Simulation summary

Within r2SCAN, V_S⁰ (site 4 of 5) in Pb4Cd3S5Te2 in P1 (supercell size: 28 atoms, reference: pure elements) is found to have a ΔEf of 2.29 eV.

GaSBr in Pmn2_1 was studied in r2SCAN+D3(BJ) (remark: doubtful), where its hole effective mass (harmonic mean over directions) equals 1.218 m_0.

A (11-20) film of SrNiSi2 (about 10 Å thick (on the ordered crystal's own axes)) was studied in HSEsol, where its work function φ equals 3.50 eV.

CsRbIn2O2 in P1 was studied in PBEsol, where its average volume per atom equals 25.7 Å3/atom.